| formula | symmetry | functional | electronic DOS at the Fermi energy [per eV per atom] |
|---|---|---|---|
| Ti$_{4}$Ni$_{3}$Zn | R$\bar{3}$m | DFT-r2SCAN | 0.89 |
| Ba2AuTe2F2 | P-4m2 | r2SCAN+rVV10 | 0.42 |
| NpPuN$_{3}$ | C2/m | DFT-r2SCAN | 0.43 |
| Ba$_{2}$Au$_{4}$Sn$_{3}$Sb | P$\bar{4}$m2 | DFT-r2SCAN | 0.45 |
| Ba$_{5}$In$_{4}$ | C2/m | DFT-r2SCAN | 0.73 |
| V$_{2}$MnRh | P4/mmm | DFT-r2SCAN | 0.79 |
| CaNi$_{4}$P$_{3}$ | P4/mmm | DFT-r2SCAN | 0.59 |
| YCo$_{4}$B | P6/mmm | DFT-r2SCAN | 0.57 |
| Ca$_{2}$Au$_{5}$Zn$_{4}$ | Immm | DFT-r2SCAN | 0.34 |
| TiPt | Cmcm | DFT-r2SCAN | 0.25 |
| Y$_{2}$MnAgC | P4/mmm | DFT-r2SCAN | 0.38 |
| DyPt4In | F-43m | DFT-r2SCAN | 0.58 |
| TaCu | Pmmn | DFT-r2SCAN | 0.43 |
| Sr$_{2}$Au$_{2}$Al | C2/m | DFT-r2SCAN | 0.67 |
| C54 TiSi2 | Fddd | DFT-r2SCAN | 0.35 |
| Ba$_{7}$Pd$_{4}$Pt | Cm | DFT-r2SCAN | 0.51 |
| La$_{2}$CoB$_{10}$ | Pbam | DFT-r2SCAN | 0.21 |
| GaTi$_{4}$N$_{3}$ | P6$_{3}$/mmc | DFT-r2SCAN | 0.17 |
| Sr$_{3}$Ir$_{2}$In$_{3}$ | Cmcm | DFT-r2SCAN | 0.68 |
| Ni3Cu | I4/mmm | DFT-r2SCAN | 0.84 |
| BaSr$_{2}$In$_{2}$ | P4/mbm | DFT-r2SCAN | 0.73 |
| Ho$_{2}$FeC$_{4}$ | Ibam | DFT-r2SCAN | 0.030 |
| BaMg$_{3}$Pt$_{2}$ | C2/m | DFT-r2SCAN | 0.39 |
| ScHf$_{5}$Si$_{4}$ | P4/m | DFT-r2SCAN | 0.62 |
| KEu2Cd2Sb3 | Pnma | r2SCAN+rVV10 | 0.11 |
| V4CuGaC2 | P-6m2 | DFT-r2SCAN | 0.60 |
| Hf$_{6}$N | P$\bar{3}$1c | DFT-r2SCAN | 0.65 |
| Zr$_{2}$Ni$_{9}$Sn | P4/mmm | DFT-r2SCAN | 0.16 |
| Er$_{5}$Rh$_{4}$Ge$_{10}$ | P4/mbm | DFT-r2SCAN | 0.34 |
| VRh$_{2}$Cu | Fm$\bar{3}$m | DFT-r2SCAN | 0.25 |
| fcc RhH | - | DFT-r2SCAN | 0.50 |
| Ba2UCu2As4 | C2/m | r2SCAN+rVV10 | 0.58 |